Simulation summary

Calculations on Cs2Au2I5Cl in I4mm with MACE-MPA-0 (machine-learned potential) yield a highest Γ-point phonon frequency of the simulation cell of 285.6 cm^-1 and a CsAuCl3–CsAuI3 mixing energy (I4/mmm endmembers as reference) of 5.094 meV per atom.
Calculations on a sheet of Mo2WSe3Te3 with PBE yield a highest Γ-point phonon frequency of the simulation cell of 306.8 cm^-1.
With MACE-MPA-0+D3(BJ) (machine-learned potential), we obtain for HfWN2O2 in C2/m a highest Γ-point phonon frequency of the simulation cell of 864.1 cm^-1.
With EAM (force field), we obtain for Al5Cu2Ni3 in C2/m a highest Γ-point phonon frequency of the simulation cell of 318.8 cm^-1.